{"formula": "otherwise H-covered Si(001)-2×1", "case": "reaction SbH3(g) → SbH2* + H* (dissociative adsorption) at the two atoms of one dimer (bare Ge and bare Ge), 2.36 nm² cell", "xc": "r2SCAN+rVV10", "Sb-Ge distance at the transition state (a bond that the reaction forms) [Å]": 3.15, "H-Ge distance at the transition state (a bond that the reaction forms) [Å]": 1.67, "Sb-H distance at the transition state (a bond that the reaction breaks) [Å]": 2.00, "lower bound on the transition state's imaginary frequency [cm-1]": 93}
{"formula": "In-Ga-Zn oxide (amorphous, 3:1:1 metal atomic ratio)", "case": "Ga atom (bonded to 5 O; 3.00 Å from the defect) at interstitial H (charge -1; as a hydroxyl; nearest metals In at 2.7 Å, In at 2.7 Å, In at 2.9 Å, In at 3.0 Å and Ga at 3.0 Å)", "xc": "r2SCAN meta-GGA", "remark": "not checked against measurements; a learned potential made the glass; metals trap two of the electrons, and in HSE06 such forms are almost never as stable as charge +1; without the cell's charged background, about 0.2 eV higher per unit of positive charge; with the core hole its sign may differ", "initial-state Ga 1s binding-energy shift (relative to its element's mean in the defect-free film) [eV]": -0.14, "initial-state Ga 1s binding-energy shift (relative to the same atom without the defect) [eV]": 0.11}
{"formula": "ZrO2 (Pca2₁) doped with Ti at 6.25% of the cation sublattice", "case": "(111) film, 0% biaxial strain, Zr30Ti2O64 SQS cell, homogeneous polarization switching with polar and spacer layers interchanged", "xc": "DFT-LDA", "remark": "not checked against measurements", "switching barrier [meV per formula unit]": 38.3, "energy of the reversed state relative to the start, with the dopants left in place [meV per formula unit]": 0.0, "spontaneous polarization (half the charge switched along c) [μC/cm²]": 56.9}
{"formula": "perovskite SrHfO3:Ga,Nb (1 Ga_Hf + 1 Nb_Hf per 8 f.u.)", "case": "minimum-energy configuration among those sampled, fully optimized, P-1 symmetry, a ≤ b ≤ c in pseudocubic notation", "xc": "PBEsol on r2SCAN+rVV10 geometries", "remark": "not checked against measurements", "mean Born effective charge of Sr along a [e]": 2.54, "mean Born effective charge of Sr along b [e]": 2.55, "mean Born effective charge of Sr along c [e]": 2.51, "mean Born effective charge of Hf along a [e]": 5.76, "mean Born effective charge of Hf along b [e]": 5.75, "mean Born effective charge of Hf along c [e]": 5.73}
{"formula": "adsorbed CH3N on ε-TaN(10-11) (N termination)", "xc": "rev-vdW-DF2", "remark": "this method missed its lab check", "formation energy (against CH4(g), NH3(g) and H2(g)) [eV]": -0.79}
{"formula": "gas-phase reaction SiF3(NHtBu) → SiF3 + NHtBu", "xc": "ωB97M(2)//PBE0-D3(BJ)", "remark": "not checked against measurements", "bond dissociation enthalpy at 298 K [kJ/mol]": 477.2}
{"formula": "beta-gallium oxide", "case": "substitutional Tc impurity at the Ga site, most stable configuration of each charge state", "xc": "DD-r2SCAN", "remark": "the supercell may bias an open shell's anisotropy; not checked against measurements", "slope of the formation energy with tensile biaxial strain in the (001) plane (charge +1, Fermi level at the valence band top) [meV/%]": -58, "slope of the formation energy with tensile strain under uniaxial stress along [100] (charge +1, Fermi level at the valence band top) [meV/%]": -6}
{"formula": "polar orthorhombic (Pca21) ZrO2 with Zn on 3.12% of the cation sites and compensating vacancies on 1.56% of the O sites", "case": "(001) film at -2% biaxial strain, one quasi-random Zr31ZnO63 cell", "xc": "DFT (PBEsol)", "remark": "not checked against measurements", "mean static permittivity (at fixed strain)": 25.7, "static permittivity normal to the film (at fixed strain)": 29.8, "mean optical permittivity": 5.48, "static permittivity along the long axis a (at fixed strain)": 21.2, "static permittivity along b (at fixed strain)": 25.9, "static permittivity along the polar axis c (at fixed strain)": 29.8}
{"formula": "gaseous InH2Cl⁺", "case": "doublet, cation of: chlorodihydridoindium", "xc": "ωB97X-D3(BJ)", "Hirshfeld charge on the In atom [e]": 0.90, "least positive Hirshfeld charge on one H atom [e]": 0.01, "most positive Hirshfeld charge on one H atom [e]": 0.15, "Hirshfeld charge on the Cl atom [e]": -0.06, "Hirshfeld spin population on the In atom": 0.15, "lowest Hirshfeld spin population on one H atom": 0.03}
{"formula": "monoclinic ZrO2", "sg": "P21/c", "case": "N on O's site, charge +4, at a 3-fold site of O, C1 symmetry, local vibrational mode: the highest of 2", "xc": "HSE06 at r2SCAN's lattice", "remark": "its lab check passed, but had no case like this", "harmonic wavenumber [cm-1]": 1190}
{"formula": "pre-reaction adduct for gas-phase formation of W(NH2)Cl4 and SiCl(OSiH3)3 from WCl5 and Si(NH2)(OSiH3)3", "case": "doublet; second reactant: a molecular model of an amino group on oxide; surface modeled: silicon oxynitride", "xc": "ωB97M-V//ωB97X-D3(BJ)", "remark": "not checked against measurements; strong spin-orbit coupling is left out", "enthalpy at 298 K relative to the separated reactants [kJ/mol]": -117.0}
{"formula": "IGZO", "sg": "P2/m, no. 10", "case": "interstitial H, Ga and Zn ordered in rows, charge +1, atom: Ga with 4 O at 1.85 to 1.88 Å, 3.6 Å from the defect", "xc": "HSE06 ΔSCF on r2SCAN geometries", "remark": "such values missed their lab check, which had only other elements", "core-level Ga 2p binding-energy shift (relative to the perfect crystal) [eV]": 0.61}
{"formula": "gas-phase negative ion formation via e⁻ + SiHFI2 → SiHFI⁻ + I", "xc": "CCSD(T)//ωB97X-D3(BJ)", "remark": "not checked against measurements", "thermochemical threshold energy at 0 K [eV]": 0.74}
{"formula": "6.25 cat.% Al-doped tetragonal HfO2 (P42/nmc) with 1.56% compensating plus 1.56% uncompensated vacancies on the O sites", "case": "cell and ions relaxed to zero stress, single Hf30Al2O62 SQS cell", "xc": "r2SCAN+rVV10", "remark": "this method missed its lab check; the tetragonal cell is distorted, and is tetragonal only on average", "energy relative to the polar Pca21 phase [meV per formula unit]": 31.2}
{"formula": "adsorbate-free Cu(111)", "case": "surface Cu atom (bonded to 9 Cu, and to F of the adsorbate; 0.1 Å above the adsorbate-free surface's top heavy atom; one of 2 alike) beside intact adsorbed AlF3, 1.14 nm⁻² coverage", "xc": "r2SCAN+rVV10", "shortest bond length Cu-Cu [Å]": 2.51, "longest bond length Cu-Cu [Å]": 2.56, "bond length Cu-F (to the adsorbate) [Å]": 2.28}
{"formula": "the reaction Mo(NH3)(PF3)* → Mo(PF3)* + NH3* on Mo/N-terminated β-Mo2N(001)", "xc": "harmonic transition-state theory on optB88-vdW//rev-vdW-DF2", "remark": "the same calculation in rev-vdW-DF2 missed its lab check on barriers", "log10 of the forward rate constant in s⁻¹ (200 °C)": 8.5, "log10 of the forward rate constant in s⁻¹ (300 °C)": 9.2, "log10 of the forward rate constant in s⁻¹ (400 °C)": 9.7}